Relaxed structures from a DFT study of Si on C's site near the interface of SiO2 on 4H-SiC(11-20)

They can include metastable forms and reference structures, such as a clean host or a free molecule. Learned potentials proposed many of the starting structures, and made any amorphous part.

A periodic cell (C79H4O57Si107, charge -2), relaxed in r2SCAN:
247
Lattice="10.6618 0 0 0 10.0772 0 0.455 0.5969 26.1351" pbc="T T T"
C 8.117 2.128 0.52
Si 2.816 0.166 0.614
C 2.831 2.091 0.583
C 6.431 9.531 0.598
Si 8.13 0.224 0.705
Si 1.024 2.644 0.741
Si 4.58 5.201 0.722
C 4.559 7.09 0.664
C 10.058 7.239 0.733
Si 6.349 7.636 0.657
Si 6.342 2.737 0.765
C 0.939 4.544 0.769
C 6.346 4.609 0.812
Si 9.928 5.369 0.781
C 1.095 9.529 0.752
Si 1.184 7.685 0.882
Si 9.026 2.745 2.133
Si 0.132 0.187 2.219
Si 5.455 0.165 2.153
C 0.125 2.072 2.244
Si 3.7 2.682 2.183
C 3.688 4.567 2.24
C 7.274 7.123 2.22
Si 9.052 7.787 2.23
C 3.681 9.632 2.193
C 9.019 9.674 2.226
C 5.467 2.054 2.253
C 9.033 4.637 2.265
Si 1.914 5.177 2.284
Si 7.253 5.239 2.307
Si 3.724 7.727 2.252
C 1.986 7.048 2.369
Si 2.804 0.184 3.75
C 2.796 2.076 3.737
C 8.136 2.106 3.715
C 6.359 9.633 3.721
Si 8.131 0.212 3.759
Si 1.013 2.696 3.787
Si 6.352 2.698 3.783
C 1.018 4.579 3.813
C 6.35 4.59 3.811
Si 4.577 5.216 3.788
Si 9.911 5.23 3.808
C 4.612 7.117 3.779
C 9.915 7.133 3.782
Si 1.038 7.736 3.825
Si 6.381 7.748 3.768
C 1.029 9.627 3.76
Si 0.133 0.187 5.312
Si 5.464 0.185 5.291
C 0.127 2.078 5.317
C 5.462 2.079 5.313
Si 3.682 2.702 5.299
Si 9.014 2.712 5.294
C 3.685 4.593 5.321
C 9.016 4.6 5.33
Si 1.909 5.222 5.345
Si 7.239 5.227 5.343
C 1.919 7.118 5.348
C 7.25 7.124 5.314
Si 3.698 7.742 5.321
Si 9.023 7.752 5.324
C 3.687 9.632 5.295
C 9.012 9.644 5.301
C 2.79 2.083 6.835
C 8.12 2.087 6.833
C 1.016 9.637 6.849
C 6.347 9.636 6.836
Si 2.795 0.187 6.85
Si 8.124 0.192 6.853
Si 1.011 2.707 6.867
Si 6.342 2.707 6.863
C 1.017 4.596 6.872
C 6.347 4.597 6.869
Si 4.571 5.227 6.871
Si 9.903 5.231 6.872
C 4.578 7.122 6.854
C 9.907 7.128 6.858
Si 1.025 7.747 6.881
Si 6.354 7.747 6.859
Si 10.787 0.192 8.402
C 5.449 2.086 8.394
C 10.779 2.088 8.4
Si 3.67 2.709 8.392
Si 9.003 2.712 8.392
C 3.68 4.598 8.4
C 9.01 4.601 8.395
Si 1.903 5.234 8.421
Si 7.234 5.231 8.413
C 1.908 7.128 8.404
C 7.239 7.127 8.392
Si 3.684 7.746 8.405
Si 9.017 7.751 8.408
C 3.678 9.636 8.387
C 9.007 9.641 8.39
Si 5.454 10.267 8.396
C 2.773 2.084 9.911
C 8.103 2.087 9.917
C 1.015 4.605 9.948
C 6.343 4.599 9.942
Si 9.902 5.236 9.941
C 4.575 7.125 9.928
C 9.908 7.129 9.932
Si 6.35 7.75 9.944
C 1.005 9.645 9.93
C 6.336 9.641 9.931
Si 2.783 10.264 9.946
Si 8.113 10.267 9.946
Si 0.998 2.72 9.959
Si 6.327 2.711 9.952
Si 4.567 5.233 9.956
Si 1.023 7.751 9.969
C 5.418 2.09 11.483
C 10.752 2.11 11.498
Si 3.643 2.711 11.459
Si 8.985 2.715 11.461
C 3.675 4.595 11.482
C 9.012 4.604 11.461
Si 7.234 5.24 11.486
Si 1.911 5.26 11.502
C 1.907 7.134 11.474
C 7.257 7.133 11.462
Si 3.678 7.733 11.49
Si 9.041 7.754 11.494
C 3.671 9.627 11.478
C 8.996 9.643 11.478
Si 5.437 10.27 11.491
Si 10.776 10.28 11.485
C 2.706 2.057 12.925
C 8.046 2.058 12.962
Si 6.302 2.716 13.042
C 6.339 4.606 13.025
Si 9.928 5.269 12.99
C 4.612 7.09 12.979
C 9.938 7.137 13.009
Si 6.351 7.765 12.999
C 0.988 9.674 12.988
C 6.306 9.652 13.028
Si 2.755 10.246 13.028
Si 8.1 10.233 13.049
Si 0.986 2.769 13.062
C 1.061 4.653 13.05
Si 4.554 5.207 13.053
Si 1.122 7.773 13.169
Si 3.563 2.591 14.442
Si 8.89 2.778 14.401
C 10.611 2.127 14.53
C 8.96 4.633 14.461
Si 7.242 5.344 14.508
C 7.267 7.202 14.527
Si 3.714 7.728 14.518
Si 10.758 10.337 14.482
C 5.349 2.049 14.563
C 3.712 4.46 14.612
Si 9.05 7.69 14.562
C 3.645 9.647 14.579
C 9.082 9.559 14.561
Si 5.389 10.242 14.612
Si 1.937 5.199 14.704
H 8.566 9.941 15.45
H 2.852 2.115 15.646
Si 1.742 7.232 15.575
O 0.809 4.707 15.809
O 4.796 7.344 15.785
O 6.219 9.53 15.845
O 1.018 10.194 15.801
O 8.29 2.331 15.88
O 5.453 2.677 15.89
O 6.396 5.016 15.865
Si 9.932 5.224 15.94
O 9.664 6.848 15.894
O 10.809 2.398 15.98
Si 4.966 4.266 16.014
Si 6.31 7.882 15.998
Si 2.398 9.372 15.998
Si 9.494 2.755 16.91
O 9.409 4.367 17.228
O 1.606 6.945 17.26
O 4.372 4.53 17.48
O 6.969 7.552 17.45
O 2.671 9.24 17.556
O 9.464 1.978 18.288
Si 1.994 7.875 18.571
Si 7.214 8.18 18.934
Si 4.599 4.134 19.021
O 8.681 8.864 18.978
O 0.716 8.864 19.131
O 4.242 2.576 19.249
O 3.586 7.783 19.223
O 5.954 9.175 19.201
O 6.169 4.271 19.402
O 1.552 6.641 19.756
Si 9.324 2.036 19.892
Si 4.486 8.931 19.872
Si 10.011 9.157 19.895
O 3.6 10.261 19.866
O 3.707 5.031 19.985
O 7.2 7.102 20.148
O 1.831 2.167 20.194
Si 3.367 1.689 20.261
O 7.793 2.363 20.294
O 9.854 0.621 20.4
O 10.191 3.19 20.61
Si 6.942 3.672 20.692
Si 2.466 5.779 20.721
Si 1.01 3.096 21.23
O 7.831 4.867 21.308
O 9.87 8.408 21.34
O 1.589 4.578 21.412
O 4.776 8.574 21.438
Si 7.246 6.347 21.573
O 3.757 1.857 21.827
O 5.893 3.292 21.847
O 3.122 6.568 22.008
O 5.764 6.296 22.239
Si 4.499 7.308 22.386
Si 5.049 2.228 22.685
O 1.02 2.378 22.714
O 8.207 7.025 22.692
Si 9.089 8.376 22.738
O 5.942 0.924 22.977
O 8.08 9.6 23.086
Si 7.245 0.652 23.889
O 8.116 2.028 23.933
O 4.452 7.856 23.923
O 10.186 8.301 23.946
O 4.576 2.875 24.084
Si 0.884 3.165 24.111
O 10.059 3.805 24.051
O 2.259 4.037 24.327
O 7.605 4.567 24.436
Si 8.667 3.315 24.739
Si 3.659 3.672 25.119
Si 3.983 8.347 25.367
Si 10.323 8.988 25.387
O 6.511 10.457 25.352
O 4.333 5.102 25.539
Si 7.774 5.806 25.498
O 7.452 7.428 25.462
O 0.988 9.965 25.524
O 3.889 9.989 25.482
O 9.171 10.122 25.525
O 0.788 2.469 25.59
H 6.034 2.882 25.739
O 9.383 5.67 25.682
O 2.487 7.753 25.704
H 1.919 5.541 26.034

A periodic cell (C79H4O57Si107, charge -2), relaxed in r2SCAN:
247
Lattice="10.6618 0 0 0 10.0772 0 0.455 0.5969 26.1351" pbc="T T T"
C 8.11 2.124 0.522
Si 2.819 0.161 0.615
C 2.839 2.086 0.577
C 6.429 9.531 0.633
Si 8.129 0.223 0.723
Si 4.581 5.202 0.723
C 4.563 7.09 0.658
C 10.061 7.233 0.736
Si 6.355 7.635 0.668
C 1.098 9.523 0.749
Si 1.032 2.642 0.768
Si 6.339 2.737 0.773
C 0.944 4.539 0.768
C 6.347 4.61 0.811
Si 9.931 5.362 0.781
Si 1.186 7.679 0.885
Si 9.033 2.74 2.139
Si 0.14 0.181 2.223
Si 5.461 0.159 2.174
Si 3.709 2.678 2.186
C 3.697 4.562 2.235
C 7.284 7.118 2.218
Si 9.06 7.781 2.236
C 3.687 9.627 2.186
C 9.029 9.669 2.227
C 5.473 2.048 2.255
C 0.133 2.066 2.256
C 9.04 4.631 2.26
Si 1.924 5.172 2.284
Si 7.261 5.235 2.308
Si 3.732 7.723 2.252
C 1.995 7.043 2.362
Si 2.814 0.177 3.746
C 2.806 2.069 3.73
C 8.146 2.098 3.713
C 6.372 9.625 3.723
Si 8.142 0.204 3.764
Si 1.025 2.69 3.794
Si 6.364 2.692 3.786
C 1.031 4.572 3.806
C 6.363 4.582 3.806
Si 4.591 5.209 3.784
Si 9.924 5.223 3.806
C 4.626 7.109 3.768
C 9.929 7.125 3.776
Si 1.051 7.729 3.823
Si 6.393 7.741 3.77
C 1.041 9.619 3.754
Si 0.148 0.177 5.31
Si 5.479 0.175 5.292
C 0.142 2.068 5.313
C 5.478 2.069 5.308
Si 3.699 2.693 5.294
Si 9.031 2.703 5.295
C 3.703 4.583 5.308
C 9.034 4.59 5.321
Si 1.928 5.214 5.337
Si 7.258 5.217 5.339
C 1.937 7.109 5.336
C 7.268 7.113 5.303
Si 3.715 7.733 5.314
Si 9.039 7.743 5.321
C 3.704 9.622 5.277
C 9.029 9.634 5.293
Si 2.815 0.175 6.835
Si 8.144 0.181 6.848
C 2.811 2.071 6.82
C 8.142 2.076 6.828
C 4.6 7.109 6.836
C 9.929 7.116 6.844
C 1.036 9.626 6.836
C 6.368 9.624 6.823
Si 1.034 2.697 6.861
Si 6.365 2.695 6.86
C 1.04 4.585 6.854
C 6.37 4.584 6.857
Si 4.596 5.216 6.859
Si 9.928 5.22 6.864
Si 1.045 7.738 6.872
Si 6.374 7.735 6.852
C 5.477 2.069 8.384
C 10.806 2.076 8.386
Si 3.699 2.695 8.378
Si 9.032 2.7 8.39
C 3.71 4.583 8.378
C 9.04 4.587 8.381
Si 1.935 5.223 8.4
Si 7.264 5.216 8.403
C 1.931 7.116 8.385
C 7.263 7.111 8.374
Si 3.707 7.732 8.393
Si 9.038 7.739 8.396
C 3.702 9.62 8.351
C 9.031 9.629 8.374
Si 5.476 10.25 8.384
Si 0.148 10.258 8.394
C 2.808 2.064 9.886
C 8.139 2.074 9.917
Si 1.037 2.707 9.941
Si 6.363 2.691 9.945
C 1.054 4.592 9.915
C 6.382 4.578 9.926
Si 4.605 5.214 9.935
Si 9.942 5.223 9.924
C 4.597 7.102 9.907
C 9.931 7.117 9.913
Si 6.366 7.73 9.928
C 1.032 9.634 9.913
C 6.365 9.621 9.907
Si 2.815 10.242 9.913
Si 8.137 10.254 9.932
Si 1.048 7.744 9.953
Si 3.696 2.68 11.433
C 3.728 4.561 11.448
C 9.061 4.59 11.444
C 1.931 7.126 11.449
C 7.269 7.107 11.441
C 3.697 9.603 11.409
C 5.474 2.06 11.474
C 10.794 2.103 11.477
Si 9.031 2.706 11.463
Si 1.962 5.245 11.462
Si 7.282 5.215 11.471
Si 3.708 7.712 11.49
Si 9.043 7.748 11.463
C 9.028 9.639 11.452
Si 5.463 10.234 11.473
Si 10.807 10.273 11.472
C 2.756 2.012 12.883
C 8.122 2.056 13.007
Si 1.072 2.777 13.015
C 6.428 4.56 13.018
C 1.134 4.66 13.008
Si 4.642 5.167 13.011
Si 10.001 5.266 12.953
C 4.607 7.034 12.98
C 9.917 7.134 12.976
Si 6.341 7.731 12.98
C 6.363 9.615 12.99
C 1.008 9.659 12.976
Si 2.807 10.176 13.003
Si 8.13 10.226 13.022
Si 6.353 2.666 13.05
Si 1.076 7.744 13.121
Si 3.611 2.558 14.38
Si 9.022 2.788 14.43
C 3.664 9.458 14.399
C 5.364 1.955 14.542
C 10.759 2.111 14.521
C 9.104 4.658 14.476
Si 7.33 5.31 14.504
Si 2.224 5.566 14.487
C 7.273 7.166 14.51
Si 9.03 7.728 14.514
C 9.101 9.583 14.53
Si 5.332 10.119 14.543
Si 10.811 10.291 14.495
C 3.805 4.405 14.56
Si 3.585 7.563 14.641
H 8.566 9.954 15.414
H 2.901 2.011 15.614
O 1.096 5.377 15.679
O 4.797 7.218 15.832
O 6.192 9.452 15.808
O 0.434 2.584 15.905
O 5.486 2.596 15.878
Si 5.033 4.206 15.949
O 6.496 4.918 15.861
Si 10.149 5.44 15.853
O 9.679 7.001 15.866
O 8.551 2.425 15.989
Si 6.292 7.818 15.968
O 0.944 9.942 15.954
Si 2.026 8.387 16.212
Si 9.804 2.935 16.902
Si 2.062 0.828 17.063
O 9.812 4.542 17.192
O 2.866 9.492 17.217
O 4.372 4.515 17.398
O 6.977 7.498 17.436
O 1.327 7.506 17.473
O 9.824 2.178 18.312
Si 7.103 8.148 18.905
Si 4.484 4.245 18.964
Si 1.576 7.771 19.029
O 8.515 8.964 19.008
O 5.731 9.005 19.111
O 4.13 2.714 19.31
O 6.008 4.479 19.446
O 3.17 7.934 19.363
O 0.565 8.991 19.441
Si 9.322 2.205 19.84
O 3.5 5.183 19.819
O 3.598 10.37 19.792
Si 4.308 8.952 19.871
O 7.764 2.589 19.953
O 1.228 6.508 20.013
Si 9.749 9.288 20.02
O 7.176 7.148 20.182
Si 3.301 1.757 20.284
O 1.728 2.104 20.266
O 9.605 0.753 20.446
Si 6.872 3.759 20.602
O 10.138 3.245 20.766
Si 2.363 5.698 20.838
O 7.772 4.895 21.301
Si 0.954 3.009 21.352
O 9.648 8.488 21.412
O 4.623 8.587 21.423
O 1.651 4.442 21.556
Si 7.184 6.365 21.588
O 3.709 1.881 21.845
O 5.915 3.2 21.757
O 3.049 6.551 22.042
O 5.675 6.305 22.192
Si 4.427 7.32 22.396
Si 5.027 2.243 22.676
O 0.979 2.261 22.806
O 8.111 6.997 22.758
Si 8.956 8.367 22.846
O 5.864 0.921 23.022
O 7.943 9.569 23.187
Si 7.164 0.676 23.948
O 8.064 2.031 23.934
O 4.429 7.865 23.919
O 4.596 2.969 24.041
O 10.125 8.293 23.971
O 10.047 3.77 24.062
Si 0.861 3.116 24.172
O 2.236 3.994 24.339
O 7.603 4.569 24.435
Si 8.645 3.305 24.752
Si 3.655 3.679 25.126
Si 3.976 8.348 25.379
Si 10.31 8.99 25.411
O 6.467 10.5 25.413
O 4.311 5.118 25.538
Si 7.778 5.805 25.503
O 7.459 7.43 25.467
O 0.981 9.959 25.519
O 3.878 9.988 25.47
O 9.161 10.129 25.533
O 0.764 2.447 25.646
H 6.027 2.903 25.742
O 9.389 5.667 25.674
O 2.483 7.747 25.699
H 1.924 5.533 26.033

A periodic cell (C79H4O57Si107, charge -2), relaxed in r2SCAN:
247
Lattice="10.6618 0 0 0 10.0772 0 0.455 0.5969 26.1351" pbc="T T T"
C 8.111 2.117 0.519
Si 2.819 0.155 0.615
C 2.846 2.079 0.575
C 6.428 9.521 0.624
Si 8.127 0.217 0.715
Si 4.579 5.198 0.723
C 4.564 7.086 0.661
C 10.06 7.229 0.73
Si 6.356 7.626 0.665
Si 1.037 2.638 0.765
Si 6.341 2.729 0.772
C 0.945 4.536 0.765
C 6.347 4.602 0.807
Si 9.931 5.357 0.776
C 1.097 9.519 0.75
Si 1.188 7.675 0.877
Si 9.031 2.737 2.134
Si 0.136 0.18 2.221
Si 5.457 0.156 2.169
Si 3.707 2.675 2.185
C 3.694 4.56 2.237
C 7.28 7.114 2.221
Si 9.057 7.779 2.232
C 3.683 9.624 2.192
C 9.023 9.667 2.227
C 5.471 2.045 2.257
C 0.131 2.065 2.255
C 9.036 4.629 2.258
Si 1.92 5.17 2.282
Si 7.257 5.231 2.306
Si 3.728 7.721 2.252
C 1.99 7.041 2.363
Si 2.806 0.178 3.75
C 2.799 2.07 3.732
C 8.14 2.099 3.712
C 6.364 9.626 3.726
Si 8.135 0.205 3.762
Si 1.018 2.692 3.791
Si 6.357 2.693 3.785
C 1.023 4.574 3.806
C 6.356 4.583 3.807
Si 4.583 5.209 3.785
Si 9.916 5.224 3.804
C 4.617 7.11 3.777
C 9.921 7.126 3.78
Si 1.043 7.73 3.824
Si 6.385 7.742 3.771
C 1.033 9.619 3.757
Si 0.137 0.182 5.31
Si 5.467 0.18 5.293
C 0.13 2.073 5.311
C 5.466 2.074 5.31
Si 3.687 2.698 5.295
Si 9.019 2.708 5.294
C 3.691 4.588 5.311
C 9.021 4.595 5.322
Si 1.916 5.218 5.338
Si 7.245 5.221 5.34
C 1.924 7.114 5.345
C 7.255 7.119 5.312
Si 3.702 7.738 5.321
Si 9.027 7.747 5.324
C 3.691 9.627 5.289
C 9.016 9.639 5.299
Si 2.798 0.184 6.845
C 2.794 2.079 6.825
C 8.123 2.084 6.829
C 1.02 9.632 6.843
C 6.351 9.632 6.833
Si 8.127 0.19 6.851
Si 1.015 2.707 6.856
Si 6.347 2.705 6.86
C 1.023 4.594 6.855
C 6.353 4.594 6.861
Si 4.576 5.223 6.862
Si 9.911 5.224 6.864
C 4.582 7.119 6.853
C 9.912 7.123 6.855
Si 1.029 7.743 6.881
Si 6.357 7.744 6.859
Si 10.789 0.194 8.394
C 5.453 2.083 8.386
C 10.783 2.087 8.377
Si 3.675 2.709 8.383
Si 9.01 2.712 8.387
C 3.685 4.596 8.38
C 9.017 4.599 8.383
Si 1.91 5.228 8.406
Si 7.242 5.229 8.408
C 1.912 7.123 8.403
C 7.241 7.125 8.39
Si 3.687 7.741 8.409
Si 9.019 7.75 8.404
C 3.681 9.631 8.377
C 9.009 9.64 8.385
Si 5.455 10.265 8.391
C 2.778 2.077 9.895
C 8.106 2.088 9.917
Si 1.006 2.724 9.927
Si 6.332 2.713 9.942
C 1.031 4.611 9.923
C 6.35 4.599 9.927
Si 4.573 5.22 9.938
Si 9.918 5.234 9.925
C 4.572 7.116 9.938
C 9.907 7.132 9.929
Si 6.343 7.746 9.941
C 1.006 9.642 9.918
C 6.338 9.638 9.923
Si 2.786 10.26 9.932
Si 8.112 10.27 9.938
Si 1.024 7.758 9.961
C 10.747 2.082 11.433
Si 3.666 2.705 11.435
C 3.696 4.577 11.446
C 9.005 4.608 11.433
C 5.443 2.088 11.475
Si 8.994 2.723 11.46
Si 7.231 5.235 11.476
Si 1.941 5.276 11.515
C 7.241 7.132 11.465
C 1.9 7.159 11.491
Si 3.676 7.736 11.509
Si 9.024 7.761 11.479
C 3.679 9.625 11.457
C 8.988 9.65 11.475
Si 5.444 10.273 11.481
Si 10.772 10.274 11.464
C 2.723 2.042 12.9
C 0.991 4.56 12.94
Si 9.932 5.259 12.932
C 8.077 2.102 13.019
Si 0.991 2.738 12.953
Si 6.307 2.719 13.044
C 6.361 4.613 13.024
Si 4.526 5.223 13.033
C 4.593 7.103 13.029
C 9.919 7.142 13.001
Si 6.337 7.782 12.999
C 0.98 9.684 12.992
C 6.316 9.665 13.02
Si 2.759 10.225 13.002
Si 8.104 10.276 13.044
Si 1.057 7.776 13.155
Si 2.207 5.408 14.141
Si 3.549 2.592 14.434
Si 8.982 2.838 14.442
C 5.337 2.014 14.55
C 10.702 2.192 14.462
C 9.038 4.71 14.476
Si 7.269 5.362 14.503
C 7.27 7.223 14.52
Si 9.022 7.785 14.516
C 3.595 9.543 14.542
C 9.093 9.636 14.545
Si 10.796 10.389 14.513
C 3.777 4.429 14.599
Si 5.355 10.201 14.596
Si 3.728 7.604 14.658
H 8.56 9.994 15.435
O 1.083 5.698 15.473
H 2.882 2.093 15.65
O 0.465 2.798 15.766
Si 10.082 5.493 15.806
O 6.218 9.52 15.832
O 5.55 2.652 15.857
O 6.435 5.007 15.867
O 9.654 7.064 15.895
O 4.843 7.304 15.875
Si 1.746 7.391 15.865
O 1.017 10.283 15.866
O 8.598 2.485 16.029
Si 5.008 4.225 15.983
Si 6.345 7.885 16.003
Si 2.517 9.629 16.13
Si 9.907 2.998 16.868
O 9.918 4.619 17.164
O 4.359 4.515 17.436
O 7.009 7.53 17.448
O 1.477 6.998 17.491
O 3.199 9.98 17.473
O 9.985 2.269 18.28
Si 7.105 8.173 18.931
Si 4.511 4.131 18.982
Si 1.665 7.601 18.962
O 8.528 8.951 19.013
O 5.757 9.062 19.105
O 4.165 2.575 19.218
O 0.565 8.781 19.236
O 3.244 7.873 19.251
O 6.047 4.359 19.427
Si 9.436 2.178 19.789
Si 4.32 8.91 19.842
O 7.867 2.535 19.901
O 3.55 5.023 19.912
Si 9.841 9.222 19.932
O 1.337 6.457 20.09
O 3.56 10.267 20.119
O 1.761 2.11 20.244
O 7.151 7.135 20.176
O 9.79 0.707 20.297
Si 3.326 1.725 20.286
Si 6.972 3.698 20.571
O 10.172 3.192 20.803
Si 2.426 5.603 20.917
O 7.852 4.884 21.219
O 4.713 8.401 21.348
Si 0.991 2.955 21.378
O 9.739 8.515 21.38
O 1.649 4.395 21.64
Si 7.237 6.33 21.572
O 3.743 2.08 21.818
O 6.082 3.143 21.779
O 3.136 6.432 22.118
O 5.77 6.218 22.268
Si 4.508 7.232 22.413
Si 5.078 2.275 22.669
O 8.194 6.991 22.701
O 1.002 2.187 22.826
Si 9.005 8.381 22.795
O 5.831 0.897 23.023
O 7.96 9.564 23.143
Si 7.153 0.648 23.924
O 8.045 2.011 23.936
O 4.47 7.861 23.913
O 4.656 3.003 24.043
O 10.146 8.31 23.952
O 10.054 3.727 24.051
Si 0.871 3.073 24.172
O 2.246 3.952 24.341
O 7.613 4.558 24.427
Si 8.645 3.284 24.74
Si 3.673 3.67 25.119
Si 3.988 8.34 25.367
Si 10.313 8.987 25.4
O 6.468 10.461 25.396
O 4.302 5.118 25.544
Si 7.783 5.792 25.497
O 7.462 7.418 25.464
O 0.984 9.956 25.52
O 3.88 9.981 25.472
O 9.162 10.122 25.529
O 0.762 2.432 25.658
H 6.03 2.883 25.746
O 9.395 5.653 25.668
O 2.492 7.744 25.693
H 1.926 5.527 26.029

A periodic cell (C79H4O57Si107), relaxed in r2SCAN:
247
Lattice="10.6618 0 0 0 10.0772 0 0.455 0.5969 26.1351" pbc="T T T"
C 8.109 2.118 0.522
Si 2.807 0.153 0.607
C 2.826 2.079 0.588
C 4.546 7.082 0.636
C 6.421 9.521 0.598
Si 8.122 0.215 0.702
Si 4.572 5.194 0.717
C 10.047 7.226 0.737
Si 6.34 7.627 0.651
C 1.086 9.516 0.748
Si 1.021 2.635 0.758
Si 6.336 2.728 0.77
C 0.934 4.533 0.776
C 6.338 4.6 0.815
Si 9.922 5.357 0.783
Si 1.173 7.672 0.882
Si 9.023 2.735 2.134
Si 0.126 0.177 2.218
Si 5.449 0.157 2.152
Si 3.698 2.674 2.185
C 3.685 4.56 2.243
C 7.264 7.115 2.221
Si 3.717 7.718 2.239
Si 9.043 7.778 2.23
C 3.675 9.622 2.189
C 9.012 9.665 2.226
C 5.464 2.045 2.261
C 0.122 2.061 2.258
C 9.027 4.628 2.271
Si 1.911 5.168 2.288
Si 7.248 5.231 2.307
C 1.979 7.04 2.373
Si 2.802 0.175 3.745
C 2.796 2.068 3.744
C 8.135 2.098 3.723
C 6.356 9.625 3.724
Si 8.128 0.204 3.757
Si 1.013 2.689 3.793
Si 6.351 2.691 3.785
C 1.016 4.571 3.824
C 6.348 4.582 3.818
Si 4.575 5.209 3.787
Si 9.908 5.222 3.809
C 4.606 7.109 3.779
C 9.911 7.125 3.788
Si 1.034 7.728 3.828
Si 6.376 7.741 3.766
C 1.027 9.618 3.765
Si 0.134 0.179 5.31
Si 5.465 0.178 5.286
C 0.129 2.071 5.33
C 5.464 2.072 5.322
Si 3.684 2.695 5.297
Si 9.016 2.705 5.294
C 3.686 4.586 5.33
C 9.016 4.593 5.339
Si 1.91 5.215 5.348
Si 7.238 5.22 5.342
C 7.246 7.117 5.322
Si 3.696 7.735 5.32
Si 9.02 7.746 5.323
C 3.688 9.624 5.296
C 9.013 9.637 5.305
C 1.916 7.111 5.365
Si 2.8 0.18 6.841
Si 8.128 0.186 6.848
C 2.796 2.077 6.843
C 8.126 2.081 6.843
C 6.351 9.63 6.84
Si 1.017 2.701 6.868
Si 6.348 2.701 6.861
C 1.02 4.591 6.888
C 6.349 4.591 6.879
Si 4.573 5.221 6.871
Si 9.905 5.224 6.873
C 4.575 7.116 6.871
C 9.906 7.121 6.869
Si 1.023 7.741 6.891
Si 6.352 7.742 6.859
C 1.021 9.63 6.856
C 5.457 2.08 8.403
C 10.789 2.083 8.414
Si 3.68 2.705 8.385
Si 9.011 2.706 8.39
C 3.684 4.594 8.416
C 9.014 4.595 8.408
Si 1.907 5.226 8.428
Si 7.236 5.225 8.412
C 1.906 7.121 8.444
C 7.235 7.121 8.407
Si 3.684 7.741 8.416
Si 9.015 7.746 8.404
C 3.686 9.63 8.387
C 9.015 9.635 8.396
Si 5.462 10.263 8.386
Si 10.794 10.264 8.396
C 2.788 2.082 9.918
C 8.115 2.082 9.93
Si 6.341 2.707 9.945
Si 9.903 5.228 9.943
C 9.901 7.123 9.948
Si 6.34 7.747 9.944
C 1.02 9.639 9.937
C 6.349 9.637 9.932
Si 2.801 10.26 9.925
Si 8.124 10.265 9.936
Si 1.011 2.715 9.958
C 1.022 4.605 9.974
C 6.347 4.595 9.955
Si 4.571 5.228 9.961
C 4.563 7.119 9.968
Si 1.017 7.75 9.99
Si 3.669 2.713 11.444
C 5.444 2.091 11.498
C 10.764 2.099 11.507
Si 8.997 2.708 11.463
C 3.685 4.602 11.512
C 9.011 4.596 11.474
Si 1.913 5.238 11.526
Si 7.232 5.235 11.488
C 7.224 7.128 11.483
Si 3.681 7.737 11.528
Si 9.005 7.75 11.476
C 3.702 9.621 11.459
C 9.017 9.636 11.477
Si 5.473 10.27 11.477
Si 10.787 10.282 11.462
C 1.901 7.133 11.575
C 2.727 2.046 12.914
C 8.085 2.055 12.989
Si 6.343 2.729 13.037
C 6.349 4.619 13.049
Si 9.919 5.241 12.994
C 9.881 7.12 13
Si 6.358 7.763 13.029
C 6.366 9.648 13.015
C 1.015 9.676 12.973
Si 2.799 10.243 12.963
Si 8.156 10.231 13.045
Si 0.997 2.738 13.058
C 1.053 4.61 13.069
Si 4.557 5.207 13.086
C 4.557 7.116 13.098
Si 0.952 7.811 13.119
Si 3.634 2.579 14.375
Si 8.94 2.748 14.435
C 8.984 4.614 14.49
Si 7.253 5.333 14.538
C 3.754 9.722 14.501
Si 10.837 10.301 14.51
C 5.405 2.065 14.563
C 10.678 2.086 14.572
C 3.718 4.412 14.648
C 7.281 7.196 14.559
Si 9.05 7.688 14.567
C 9.148 9.548 14.584
Si 5.518 10.276 14.575
Si 1.951 5.117 14.689
Si 3.871 7.87 14.707
Si 1.836 7.266 15.337
H 8.631 9.941 15.468
H 2.895 1.981 15.599
O 1.22 9.979 15.746
O 6.329 9.57 15.818
O 8.374 2.308 15.924
O 5.495 2.662 15.898
O 0.865 4.779 15.882
O 6.383 5.027 15.886
O 9.764 6.858 15.852
O 4.87 7.44 15.945
O 10.912 2.365 16.025
Si 9.957 5.222 15.951
Si 6.414 7.934 16.049
Si 2.81 10.265 15.997
Si 4.983 4.232 16.051
Si 9.575 2.742 16.953
O 1.571 7.403 16.988
O 9.468 4.362 17.244
O 3.431 10.283 17.38
O 4.339 4.483 17.491
O 7.089 7.565 17.464
O 9.543 1.975 18.329
Si 1.726 7.652 18.604
O 3.293 7.952 18.942
Si 4.591 4.069 19.034
Si 7.123 8.203 18.97
O 0.57 8.717 19.094
O 8.548 8.971 19.069
O 5.774 9.106 19.057
O 4.209 2.53 19.279
O 6.159 4.219 19.374
O 1.475 6.344 19.564
Si 4.302 8.939 19.738
Si 9.322 2.022 19.93
Si 9.913 9.148 19.944
O 3.706 5.017 19.97
O 3.425 10.234 19.996
O 1.771 2.186 20.195
O 7.115 7.123 20.168
Si 3.298 1.689 20.301
O 7.778 2.332 20.272
O 9.905 0.614 20.425
O 10.136 3.182 20.687
Si 6.926 3.642 20.687
Si 2.418 5.656 20.703
O 4.66 8.431 21.241
Si 0.957 3.043 21.29
O 7.778 4.873 21.283
O 9.821 8.364 21.356
O 1.55 4.526 21.451
Si 7.16 6.334 21.585
O 5.872 3.26 21.826
O 3.701 1.903 21.854
O 2.99 6.587 21.907
O 5.663 6.26 22.224
Si 4.398 7.282 22.323
Si 5.022 2.221 22.696
O 8.117 7.019 22.697
O 0.997 2.316 22.753
Si 9.029 8.35 22.768
O 5.9 0.902 22.97
O 8.045 9.599 23.075
O 4.343 7.882 23.837
Si 7.208 0.647 23.891
O 8.076 2.024 23.928
O 10.141 8.272 23.953
O 4.586 2.883 24.094
Si 0.867 3.13 24.143
O 10.046 3.773 24.051
O 2.246 4.002 24.327
O 7.596 4.561 24.433
Si 8.648 3.301 24.741
Si 3.649 3.661 25.129
Si 3.953 8.338 25.333
Si 10.305 8.973 25.392
O 6.488 10.442 25.353
O 4.313 5.097 25.538
Si 7.77 5.794 25.502
O 7.452 7.418 25.46
O 0.972 9.95 25.522
O 3.869 9.98 25.465
O 9.156 10.112 25.518
O 0.77 2.451 25.622
H 6.026 2.869 25.748
O 9.379 5.65 25.684
O 2.469 7.735 25.7
H 1.916 5.528 26.041
